Zr2Te4O11Br2 (space group P-1); r²SCAN+rVV10; mean Bader charge (Zr) 2.76 e; mean Bader charge (Te) 2.39 e; mean Bader charge (Br) -0.63 e; mean Bader charge (O) -1.26 e
hexagonal AgAuIn2O4 (space group P-6m2); DFT-r2SCAN; mean Bader charge (Ag) 0.51 e; mean Bader charge (Au) 0.41 e; mean Bader charge (In) 1.96 e; mean Bader charge (O) -1.21 e
MgRuO4 (space group P21/c); DFT-r2SCAN; mean Bader charge (Mg) 1.77 e; mean Bader charge (Ru) 2.30 e; mean Bader charge (O) -1.02 e
Fr2TaF7 (space group C2/c); DFT-r2SCAN; mean Bader charge (Fr) 0.96 e; mean Bader charge (Ta) 3.28 e; mean Bader charge (F) -0.74 e
SrIr3Zn2 (space group P6/mmm); DFT-r2SCAN; mean Bader charge (Sr) 1.43 e; mean Bader charge (Ir) -0.73 e; mean Bader charge (Zn) 0.38 e
rhombohedral Rh4PdPt2 (space group R-3m); DFT-r2SCAN; mean Bader charge (Rh) 0.08 e; mean Bader charge (Pd) -0.03 e; mean Bader charge (Pt) -0.15 e
LaCo4Sb12 (space group Im-3); DFT-r2SCAN; mean Bader charge (La) 1.46 e; mean Bader charge (Co) -0.19 e; mean Bader charge (Sb) -0.06 e
rhombohedral SrZnSbI (space group R-3m); r²SCAN+rVV10; mean Bader charge (Sr) 1.47 e; mean Bader charge (Zn) 0.38 e; mean Bader charge (Sb) -1.09 e; mean Bader charge (I) -0.76 e
monoclinic NdCoC2 (space group Cc); DFT-r2SCAN; mean Bader charge (Nd) 1.73 e; mean Bader charge (Co) 0.15 e; mean Bader charge (C) -0.94 e
monoclinic Tl2Cd2TeO6 (space group C2/m); DFT-r2SCAN; mean Bader charge (Tl) 0.75 e; mean Bader charge (Cd) 1.30 e; mean Bader charge (Te) 3.31 e; mean Bader charge (O) -1.24 e
Zr5Ru4Au (space group P4/mmm); DFT-r2SCAN; mean Bader charge (Zr) 1.55 e; mean Bader charge (Ru) -1.58 e; mean Bader charge (Au) -1.41 e
CsVI3 (space group P63/mmc); r²SCAN+U+rVV10; mean Bader charge (Cs) 0.84 e; mean Bader charge (V) 1.22 e; mean Bader charge (I) -0.69 e